1. Cs2MgBr4 (space group P2_1/c, #14): HSEsol formation energy -1.84 eV per atom
2. RbNiCrF6 (space group F-43m, #216): PBE net magnetic moment 0.56 μB per atom
3. KNaAl2S4 (space group I422, #97): HSEsol calculated least direct gap 4.46 eV, density 2.42 g/cm³, energy above competing phases 55 meV/atom
4. TlAs4O6F (space group P1, #1): rev-vdW-DF2 density 4.45 g/cm³, energy above competing phases 52 meV/atom
5. SrAlPbH (space group P3m1, #156): r2SCAN calculated least direct gap 0.90 eV
6. GeV2O4 (space group Fd-3m, #227): r²SCAN+U largest atomic moment 2.16 μB, magnetisation 0.00 T, lead of parallel spins over the best other order -277 meV per magnetic atom
7. NaTi2O2 (space group R-3m, #166): r2SCAN bulk modulus 138 GPa
8. HfMoO4(TeO3) (space group P-1): r²SCAN+D4 volume 16.2 Å³ per atom
9. PbCdF6 (space group R-3): r2SCAN volume 15.6 Å³ per atom
10. Li2PdSb2 (space group P2_1/c, #14): r²SCAN+rVV10 shear modulus 23 GPa, Young's modulus 60 GPa
11. Li2CoO3 (space group Cmc2_1, #36): r²SCAN+U formation energy -1.55 eV per atom
12. Ca2PtO4 (space group Pbam, #55): PBE density 6.24 g/cm³, cohesive energy 5.11 eV/atom
13. LiYb2AlSn2 (space group P-6m2): r2SCAN density 7.36 g/cm³, cohesive energy 3.18 eV/atom, states at Fermi level 0.547 per eV per atom
14. LiCaYF6 (space group P-3, #147): r2SCAN formation energy -4.10 eV per atom
15. MgMnIrO6 (space group P312, #149): r2SCAN largest atomic moment 2.44 μB, magnetisation 0.00 T
16. NaNiFeO4 (space group P2/m, #10): r2SCAN formation energy -1.42 eV per atom
17. MoBr4 (space group P2/c): r²SCAN+rVV10 (remark: the magnetic order is undecided) net magnetic moment 0.40 μB per atom
18. KSc(SO4)2 (space group R-3m, #166): PBE0 net magnetic moment 0.00 μB per atom
19. Al5CrO6(OH)6 (space group Pm): r²SCAN+U shear modulus 143 GPa, Young's modulus 336 GPa
20. AuNbSe2 (space group P6_3/mmc, #194): r2SCAN net magnetic moment 0.00 μB per atom
21. CoFe3O6 (space group R3, #146), transition: Curie: r²SCAN+U fit to orders Curie-Weiss temperature by the fit to orders -691 K
22. perovskite sodium trifluoromanganate: HSE06 calculated least direct gap 5.03 eV, density 3.49 g/cm³ [experiment: density = 3.48 g/cm³]
23. CsV2Se2F (space group P4/mmm): a test of r²SCAN's magnetic order (no splitting calculated) mean altermagnetic splitting in HSE06 0.000 eV
24. Fe7O9F3 (space group R3): r²SCAN+U formation energy -1.84 eV per atom
25. CaMgZnBi2 (space group P3m1, #156): r2SCAN density 6.35 g/cm³, energy above competing phases 23 meV/atom, cohesive energy 2.50 eV/atom
26. YZr2Nb2Fe8 (space group P6/mmm, #191): r2SCAN formation energy -0.03 eV per atom
27. layered perovskite Sr2MoO4 (space group I4/mmm): r2SCAN density 5.61 g/cm³, energy above competing phases -8 meV/atom, cohesive energy 5.69 eV/atom, states at Fermi level 0.14 per eV per atom
28. antimony(III) bromide (space group R3c, #161): r2SCAN density 3.85 g/cm³, cohesive energy 2.30 eV/atom [experiment: SbBr3 (phase not stated): density = 4.35 g/cm³ (298 K), cohesive energy = 2.25 eV per atom (heats of formation)]
29. LuPS (space group Pnma): r2SCAN density 7.15 g/cm³, energy above competing phases -7 meV/atom, cohesive energy 5.26 eV/atom, states at Fermi level 0.01 per eV per atom
30. Ni5O6 (space group C2/m, #12): r²SCAN+U largest atomic moment 1.66 μB
31. TaIr6Zn (space group Fm-3m, #225): PBE shear modulus 147.6 GPa, Young's modulus 379 GPa
32. cuprous bromide (space group P-43m, #215): r²SCAN+D4 net magnetic moment 0.00 μB per atom